## trigonal Li6Gd2UN6 (P-31m)
r2SCAN results
spacing between the uppermost valence band and the next one of like spin: 0.35 eV

## Rb2NaUBr6 (P21/c)
r²SCAN+U results
spacing between the uppermost valence band and the next one of like spin: 0.00 eV
magnitude of the VBM offset between spin channels: 2.58 eV

## tetragonal CsMnIn2Br5 (I4/mcm)
r²SCAN+U+rVV10 results
spacing between the uppermost valence band and the next one of like spin: 0.00 eV

## CoGa2TeO8 (Cmmm)
r²SCAN+U results
spacing between the uppermost valence band and the next one of like spin: 0.24 eV

## orthorhombic FeInGaO4 (Imma)
r²SCAN+U results
spacing between the uppermost valence band and the next one of like spin: 0.00 eV

## rhombohedral Ag2TcBr6 (R-3)
r²SCAN+rVV10 results
spacing between the uppermost valence band and the next one of like spin: 0.00 eV

## monoclinic La2NiRhO6 (P21/c)
r²SCAN+U results
spacing between the uppermost valence band and the next one of like spin: 0.00 eV

## tetragonal BaAuF4 (I4/mcm)
r2SCAN results
spacing between the uppermost valence band and the next one of like spin: 0.00 eV

## tetragonal LiCaPdF6 (P42nm)
r2SCAN results
spacing between the uppermost valence band and the next one of like spin: 0.00 eV
magnitude of the VBM offset between spin channels: 1.00 eV

## triclinic RbMg2PuCl8 (P-1)
r²SCAN+rVV10 results
spacing between the uppermost valence band and the next one of like spin: 0.20 eV
magnitude of the VBM offset between spin channels: 1.99 eV

## rhombohedral Co5RhO8 (R-3m)
r²SCAN+U results
spacing between the uppermost valence band and the next one of like spin: 0.00 eV

## triclinic V4O7F5 (P1)
r²SCAN+U results
spacing between the uppermost valence band and the next one of like spin: 1.10 eV

## rhombohedral GdH2Br (R-3m)
r²SCAN+rVV10 results
spacing between the uppermost valence band and the next one of like spin: 1.37 eV

## monoclinic Tl2MoBr4Cl2 (C2/m)
r²SCAN+U+rVV10 results
spacing between the uppermost valence band and the next one of like spin: 0.02 eV

## monoclinic Fe2PoCl8 (C2/m)
r²SCAN+U+rVV10 results
spacing between the uppermost valence band and the next one of like spin: 0.10 eV

## trigonal Fr2PuBr6 (P-3m1)
r²SCAN+rVV10 results
spacing between the uppermost valence band and the next one of like spin: 0.04 eV